Simulation summary

ZnInGaO4 (space group R3m, rhombohedral), sulfur replacing oxygen (S_O), ordered model, O site with 1 Ga and 3 Zn nearest neighbors, neutral defect density 1e20 cm⁻³ by HSE06 (partly with r2SCAN force constants) + T-matrix and Boltzmann transport (remark: the same calculation in r2SCAN missed its lab check; the real, disordered material conducts heat much less well) => average phonon-defect scattering rate at 0.5 THz due to force-constant changes only 0.0044 ns⁻¹, average phonon-defect scattering rate at 1 THz due to force-constant changes only 0.082 ns⁻¹, average phonon-defect scattering rate at 1.5 THz due to force-constant changes only 0.62 ns⁻¹, average phonon-defect scattering rate at 2 THz due to force-constant changes only 4.0 ns⁻¹, average phonon-defect scattering rate at 3 THz due to force-constant changes only 46 ns⁻¹, average phonon-defect scattering rate at 4 THz due to force-constant changes only 39 ns⁻¹
2-atom Mo cluster on the β-Si3N4(10-10) surface terminated by 4.5 NH2 and 4.5 NH per nm², lowest-energy structure found, unreacted with the surface by r2SCAN+rVV10 (remark: this method missed its lab check; may include a change of the surface itself) => E_form per atom (vs. bulk metal) 3.83 eV, cohesive energy per atom of the adsorbed cluster, including its bonding to the surface, vs. free atoms (positive = bound) 2.16 eV
the gas-phase dissociative ionization e⁻ + Mo(CO)2(PH3) → Mo(CO)(PH3)⁺ + CO + 2 e⁻ by r2SCAN-D4//ωB97X-D3(BJ) (remark: not checked against measurements) => thermodynamic threshold energy at 0 K 8.86 eV
gaseous WCl5(SH)⁺, doublet, cation of: pentachloro(sulfanyl)tungsten by ωB97X-D3(BJ) => shortest central atom–ligand distance d(W–Cl) 2.189 angstrom, max. central atom-ligand distance d(W-Cl) 2.311 angstrom, r(W-S) 2.561 angstrom, θ_min(Cl–W–Cl) 88 deg, ∠(Cl–W–Cl)_max 166 deg, minimum Cl-W-S angle 70 deg